Computed values

Mo2N6Nb3 in P-6m2, No. 187 | PBE | theoretical density: 8.02 g/cc | signed distance to the hull of all other phases (positive above): 61 meV per atom | cohesive energy: 6.68 eV/atom | total DOS at the Fermi energy: 0.24 per eV per atom
Ba2O4V in P2_1/c, No. 14 | r²SCAN+U | theoretical density: 5.33 g/cc | signed distance to the hull of all other phases (positive above): -8 meV per atom
Na2Sc2As2O in I4/mmm | r²SCAN+rVV10 | theoretical density: 3.64 g/cc | signed distance to the hull of all other phases (positive above): 38 meV per atom | cohesive energy: 4.52 eV/atom
LaSiBO5 in P31 | r2SCAN | theoretical density: 4.64 g/cc | signed distance to the hull of all other phases (positive above): -26 meV per atom | cohesive energy: 6.87 eV/atom
Au2GaMn in P4/mmm, No. 123 | r2SCAN | theoretical density: 12.80 g/cc | cohesive energy: 3.43 eV/atom | total DOS at the Fermi energy: 0.286 per eV per atom
orthorhombic CdCu2GeS4 | PBE | theoretical density: 4.48 g/cc | signed distance to the hull of all other phases (positive above): 1 meV per atom | cohesive energy: 3.39 eV/atom [measured: density = 4.6 g/cm³ (orthorhombic, from X-ray cell)]
Ag3Mn4O8 in P2/m, No. 10 | r²SCAN+U | theoretical density: 5.90 g/cc | signed distance to the hull of all other phases (positive above): 32 meV per atom
CsMnTe2 in I-42d, No. 122 | PBE | theoretical density: 4.61 g/cc | signed distance to the hull of all other phases (positive above): 109 meV per atom | cohesive energy: 2.86 eV/atom
AsLaYb in I4/mmm, No. 139 | r²SCAN+rVV10 | theoretical density: 8.00 g/cc | signed distance to the hull of all other phases (positive above): 26 meV per atom | cohesive energy: 4.38 eV/atom | total DOS at the Fermi energy: 0.63 per eV per atom
Na4SnO4 in P-43m | r2SCAN | theoretical density: 3.55 g/cc | signed distance to the hull of all other phases (positive above): 232 meV per atom | cohesive energy: 3.61 eV/atom
La2Mg3N4 in P-3m1 | r2SCAN | theoretical density: 4.83 g/cc | signed distance to the hull of all other phases (positive above): 192 meV per atom | cohesive energy: 4.57 eV/atom
CdInSr in P6_3/mmc, No. 194 | r2SCAN | theoretical density: 5.89 g/cc | cohesive energy: 2.25 eV/atom | total DOS at the Fermi energy: 0.41 per eV per atom